crystal	space group	system	method	remark	result
AgCl2Li	P-4m2	neutral native silver interstitial (Ag_{i}), 32-site supercell, all Δμ = 0 relative to the elemental phases	r2SCAN	-	ΔEf 1.96 eV
C4Hf3W	C2/m	-	HISS	-	average DOS within approximately ±0.2 eV of the Fermi level 0.227 states/eV per atom
AlSnS2	I4/mcm	(100) surface, 7.8 Å film	r2SCAN	-	calculated bandgap energy 0.00 eV
orthorhombic S2Si	Ibam	bromine replacing sulfur (Br_{S}), sublattice concentration 1/32	PBEsol+D3(BJ)	-	total spin moment ms of the cell 1 μB; maximum local spin moment 0.136 μB
O4Pb2Sn	P1	-	rev-vdW-DF2	doubtful	conduction-band effective mass 0.97 m0
Cs2CdGeSO3	P1	-	SCAN+rVV10	doubtful: it includes the strain energy of another functional's geometry	enthalpy of formation -1.60 eV per atom
HfSc2Zn6	P6/mmm	neutral hafnium on the scandium site (Hf_{Sc}), 27-site supercell, all Δμ = 0 relative to the elemental phases	SevenNet-l3i5 (machine-learned potential)	-	ΔEf 0.40 eV
MgMnF4	C2/c	-	HSE06	-	V/N 11.6 Å³/atom
YbPt3	Pm-3m	(111) surface, 4.7 Å film	PBEsol	-	calculated bandgap energy 0.00 eV
Ba3C3N3Rh	P6_3/m	-	HISS	-	calculated bandgap energy 1.02 eV
Cu3Pt	P6_3/mmc	(0001) slab, thickness t = 6.3 Å	HSE06	doubtful: it includes the strain energy of another functional's geometry	γ_surf 1.39 J/m^2
C3N4Ti8	C2/m	neutral titanium vacancy (V_{Ti}) (next to 3 C and 2 N), 30-atom supercell	optB88-vdW	-	average DOS within approximately ±0.4 eV of the Fermi level 0.333 states/eV per atom